Calculated properties

| crystal | system | functional | remark | result |
|---|---|---|---|---|
| the reaction MoH2Cp2* + O* → MoH2(Cp)* + cyclo[CH(O)CHCHCHCH]* on Mo(321) | - | rev-vdW-DF2 | this method puts whole depositions too far uphill | reaction energy (each species adsorbed separately) 0.18 eV |
| clean copper (111) surface | reaction SiMe(NMe2)3 → C7H20N3Si* + H* (by C-H scission; SiMe(NMe2)3 = tris(dimethylamino)(methyl)silane), A = 0.88 nm² per cell | rev-vdW-DF2//r2SCAN+rVV10 | not checked against measurements | reaction energy (from the separated reactants to the adsorbed products) -0.19 eV |
| disordered RuO2 adlayer on Ru(0001) with surface OH coverage of 3.8 per nm² (model of native RuOx on Ru) | reaction O-H* + RuO4 → O* and (RuO4·H)*, A = 1.57 nm² per cell | rev-vdW-DF2//r2SCAN+rVV10 | not checked against measurements; its electronic state is in doubt; one patch of a glass that a learned potential made; other bonds change too | reaction energy (from the separated reactants to the adsorbed products) -0.87 eV |
| SiClI3* → SiClI2* + I* on the Si-terminated (10-11) surface of hexagonal MoSi2 | - | optB88-vdW//rev-vdW-DF2 | not checked against measurements; the surface itself rearranges | reaction energy (each species adsorbed separately) -1.35 eV |
| Si3N4 (amorphous, surface F: 4.3 nm⁻², surface NH: 4.3 nm⁻²) | etch step (*N)2SiF2 + HF(g) + H2O(g) → (*N)SiF3 + *NH + H2O(g) (HF breaking the Si-N back bond, with H2O as the proton's relay; once the site has reacted with 1 HF), fourfold-coordinated Si, initially 1.58/1.58 Å from its F neighbors and 1.72/1.74 Å from its N neighbors, 1.72 Å bond dissociates, 1.16 nm² simulation cell | RPBE//r2SCAN+rVV10 | not checked against measurements; its edge-sharing tetrahedra may be unusually reactive; one patch of a glass that a learned potential made; one site of one small amorphous model; the surface is metastable, as it has a lower form | reaction energy (from the separated reactants to the separated products) -0.69 eV; reaction energy (from the separated reactants to the adsorbed products, before desorption) -0.84 eV |
| Rh(CH2CHCH2)(CO)* → Rh(CO)* + CH2CHCH2* on Rh(211) | - | optB88-vdW//rev-vdW-DF2 | this method puts whole depositions too far uphill | reaction energy (each species adsorbed separately) -0.15 eV |
| reaction TaCp(CO)4* + H* → Ta(CO)4* + CpH* on Al-terminated Al3Ta(110) | - | RPBE//rev-vdW-DF2 | this method puts whole depositions too far uphill | reaction energy (each species adsorbed separately) -1.32 eV |
| clean tungsten (110) surface | reaction Mo(NtBu)2(NMe2)2 → Mo(NtBu)2(NMe2)* + NMe2* (Mo(NtBu)2(NMe2)2 = bis(tert-butylimido)bis(dimethylamido)molybdenum) at a full inhibitor layer of pyridine (bound by pyridine → C5H4N* + ½ H2; 4.7 per nm²), less one molecule per cell,, A = 1.48 nm² per cell | rev-vdW-DF2//r2SCAN+rVV10 | not checked against measurements | reaction energy (from the separated reactants to the adsorbed products) 0.95 eV |
| reaction Cu(CF3C(O)CC(CF3)O)(vtms)* → Cu(vtms)* + CF3C(O)CC(CF3)O* on Al-terminated θ-CuAl2(001) | vtms: vinyltrimethylsilane, SiC5H12 | r2SCAN+rVV10//rev-vdW-DF2 | this method puts whole depositions too far uphill | reaction energy (each species adsorbed separately) -0.51 eV |
| amorphous Al2O3 with 7.2 OH per 100 Å² of surface | reaction O-H* + MoOF4 → O-MoOF3* + HF at a full inhibitor layer of bis(dimethylamino)dimethylsilane (bound by SiMe2(NMe2)2 + H* → SiC4H12N* + C2H7N; 1.8 per nm²), A = 1.11 nm² per cell | optB88-vdW//r2SCAN+rVV10 | not checked against measurements; one patch of a glass that a learned potential made; the slab has a lower form | reaction energy (from the separated reactants to the adsorbed products) -1.20 eV; reaction energy (from the separated reactants to the separated products) -1.06 eV |
| AlH(CH3)Cl(a) → AlHCl(a) + CH3(a), IrAl(110), Al/Ir termination | - | rev-vdW-DF2 | this method puts whole depositions too far uphill; a bond is so stretched that an adsorbate may be little more than its pieces | reaction energy (each species adsorbed separately) 0.08 eV |
| the reaction Ru(cymene)(chd)* → Ru(cyclo[C(C(CH3)2)CHCHC(CH3)CHCH])(chd)* + H* on Ru(0001) | chd: 1,3-cyclohexadiene, cymene: p-cymene | optB88-vdW//rev-vdW-DF2 | this method puts whole depositions too far uphill; a bond is so stretched that an adsorbate may be little more than its pieces | reaction energy (each species adsorbed separately) -2.16 eV |